Calculated properties

* bare (111)-oriented gold surface, ordered monolayer of the amine C4H11N (R-NH2 → RNH2*, R = butyl), coverage 5.49 molecules nm⁻², 2 per surface cell: BEEF-vdW on rev-vdW-DF2 geometries (remark: this kind of calculation missed its lab check; such changes were mostly too negative; without the herringbone reconstruction; not every molecule is bonded to the surface) ΔΦ -2.10 eV
* amorphous Zr₂Al₂O₇ with one added Ir atom, charge state -1, averaged over the lowest-energy site in each cell: r²SCAN (remark: this method missed its lab check; a learned potential made the glass) minimum interatomic distance to Ir 2.05 Å
* Al(CH₃)₂Cl* → Al(CH₃)Cl* + CH₃* on the Al/Co-terminated CoAl(110) surface with 14.3 preadsorbed Al atoms/nm², 0.91 nm² surface supercell: harmonic transition-state theory on RPBE//rev-vdW-DF2 (remark: may be too fast, as any rise to the separated fragments isn't counted) log₁₀ of the surface reaction probability per collision from the gas phase at 300 °C 0.0
* a Ga dangling bond (backed by three N) near the interface of SiO2 on the polar faces of Al0.25Ga0.75N, 0.6 Å into the Al0.25Ga0.75N from interface 1, the metal face, (0001), of Al0.25Ga0.75N against SiO2, total charge 0, reaction: among the atoms of Ga-H + H2O, a step that breaks Ga-H and O-H and forms Ga-O and H-H: HISS (remark: one path at one site in one model; a more direct path may be much lower; not checked against measurements) E_TS − E_IS 1.29 eV, reverse energy barrier 0.07 eV